Calculated properties

1. a-InGaZnO₄ model prepared by cooling at 270 K/ps, O atom (bonded to 3 In at 2.02 to 2.11 Å), melt-quench model no. 6, without defects: r2SCAN (remark: such values missed their lab check; a learned potential made the glass) nuclear quadrupole coupling constant C_Q of ¹⁷O 4.62 MHz, quadrupolar asymmetry parameter ηQ 0.45